First-principles data

When Ni2C [P63/mmc] is calculated with hybrid DFT (HSE06) (remark: doubtful: it includes the strain energy of another functional's geometry), the formation energy is 0.33 eV atom⁻¹.
When Ti1 V3 [P4/nmm] is calculated with MN15-L, the mean density of states in a window of roughly ±0.4 eV centred on E$_{F}$ is 1.525 states/eV per atom.
We ran PBEsol+D3 on Br1 Pb1 Sr1 [R$\bar{3}$m] (remark: doubtful: it includes the strain energy of another functional's geometry) and found that its formation energy is -1.48 eV atom⁻¹.
When C2 V1 W1 [Imm2] is calculated with DFT (r2SCAN), the volume per atom is 9.9 Å³/atom.
We ran MACE-MPA-0 (machine-learned potential) on CuPtAl3 [P2/c] (2 + 2 superlattice) and found that its Hill-averaged shear modulus G$_{H}$ is 63.14 GPa, its Young's modulus (Voigt–Reuss–Hill average) is 163.3 GPa, its isotropic Poisson ratio (VRH) is 0.293, its longitudinal sound speed in the polycrystalline material is 5.456 km/s, its transverse sound velocity v$_{t}$ of the polycrystalline aggregate is 2.950 km/s and its Debye temperature Θ$_{D}$ from the average sound velocity is 392.8 K.
When A15 Mo$_{3}$Ir is calculated with optB88-vdW, the mean density of states in a window of roughly ±0.4 eV centred on E$_{F}$ is 1.110 states/eV per atom.
When Ag2 Al1 Cl6 Fe1 I2 [P1] (1 + 1 superlattice) is calculated with mTASK, the net spin moment is 0.42 μB/atom.
We ran MS-PBEl on As2 Ta1 W1 [Pmc2$_{1}$] (1 + 1 superlattice) and found that its mean density of states in a window of roughly ±0.4 eV centred on E$_{F}$ is 0.425 states/eV per atom.
We ran mBEEF on antiperovskite Sc$_{3}$InC and found that its computed bandgap energy is 0.00 eV.
When Cu1 Mn1 Zn3 Zr1 [R3m] is calculated with hybrid DFT (HSE06) (remark: doubtful: it includes the strain energy of another functional's geometry), the formation energy is -0.08 eV atom⁻¹.
When CoPd3 [I4/mmm] is calculated with DFT (r2SCAN), the computed bandgap energy is 0.00 eV.
When ordered Mg$_{0.5}$Cd$_{0.5}$Se [P4/mmm] is calculated with TM, the mean density of states in a window of roughly ±0.4 eV centred on E$_{F}$ is 0.160 states/eV per atom.
We ran DFT (LDA) on Co1 Ni1 W2 [I4/mmm] and found that its formation energy is 0.00 eV atom⁻¹.
When Cd3Zn3S2Te4 [Pm] is calculated with DFT (r2SCAN), the average electron effective mass is 0.13 m0.
We ran DFT (LDA) on TaSeS [R3m] (4 + 4 superlattice) and found that its volume per atom is 19.3 Å³/atom.
We ran r2SCAN+rVV10 on Cu1 Ni5 Sb2 [R$\bar{3}$m] and found that its mean density of states in a window of roughly ±0.4 eV centred on E$_{F}$ is 0.563 states/eV per atom.
When Cu1 F1 S1 [C2/m] is calculated with HSE06+D3(BJ) (remark: doubtful: it relaxed to a cell whose proportions differ from the given one's by over 8%), the volume per atom is 13.3 Å³/atom.
When Fe1 Pt2 V1 [P4/mmm] is calculated with PET-OMat-S (machine-learned potential), the formation energy is -0.41 eV atom⁻¹.
When ordered Ta$_{0.5}$Nb$_{0.5}$Co$_{3}$ [P4/mmm] (2 + 2 superlattice) is calculated with PET-OMat-S (machine-learned potential), the volume per atom is 12.1 Å³/atom.
We ran DFT (LDA) on Ir1 Pb1 Sn1 [P4/nmm] (1 + 1 superlattice) and found that its volume per atom is 22.0 Å³/atom.
We ran PET-OMat-S (machine-learned potential) on Mn2FeIr2CoAl2 [P-4m2] and found that its formation energy is -0.45 eV atom⁻¹.
We ran MS-PBEl on Cu5 In1 [P$\bar{3}$m1] and found that its mean density of states in a window of roughly ±0.4 eV centred on E$_{F}$ is 0.308 states/eV per atom.
We ran DFT-PBEsol on Bi1 Ca1 O4 Sb1 [Cm] (1 + 1 superlattice) and found that its density is 6.271 g/cm³, its ⟨d$_{NN}$⟩ is 2.142 angstrom, its unit-cell parameter a is 11.10 angstrom, its length of lattice vector b is 3.498 angstrom, its unit-cell edge length c is 6.480 angstrom and its conventional unit cell angle β is 113.8 deg.
We ran BEEF-vdW on ordered In$_{2}$Se$_{0.5}$S$_{0.5}$ [R$\bar{3}$m] (2 + 2 superlattice) and found that its computed bandgap energy is 0.00 eV.
When tetragonal scheelite BiVO4 [I41/a] is calculated with vdW-DF-cx (remark: doubtful: it includes the strain energy of another functional's geometry), the formation energy is -2.16 eV atom⁻¹.
We ran PET-MAD-S 1.6 (machine-learned potential) on Cu1 Hg2 La1 [Cmcm] and found that its volume per atom is 23.4 Å³/atom.
When S2 Se2 V1 Zn2 [P$\bar{4}$] (2 + 2 superlattice) is calculated with optPBE-vdW, the reflectivity R(λ = 589 nm) is 31.12 %, the index of refraction at 589 nm is 3.404, the absorption index k at 589 nm is 0.611, the index of refraction at 193 nm is 2.094 and the absorption index k at 193 nm is 1.388.
We ran DFT (r2SCAN) on Co4 Nb1 Ti1 [Pmma] (2 + 2 superlattice) (remark: doubtful) and found that its mean Nb–neighbor distance (16 nearest neighbors) is 2.826 angstrom.
We ran DFT (r2SCAN) on ordered Cs$_{0.5}$K$_{0.5}$NbN$_{2}$ [F$\bar{4}$3m] and found that its computed bandgap energy is 2.03 eV.
When Ga1 Ir1 Ru1 Ti1 [P3m1] (3 + 3 superlattice) is calculated with vdW-DF2, the mean density of states in a window of roughly ±0.4 eV centred on E$_{F}$ is 0.389 states/eV per atom.
We ran DFT (LDA) on B2AsP [P-4m2] (2 + 2 superlattice) and found that its orientationally averaged effective hole mass (harmonic average) is 0.257 m0 and its median energy of optical excitations is 5.806 eV.
When As2 Ge1 In2 P2 Zn1 [P$\bar{4}$2$_{1}$m] (2 + 2 superlattice) is calculated with hybrid DFT (HSE06), the computed bandgap energy is 1.12 eV.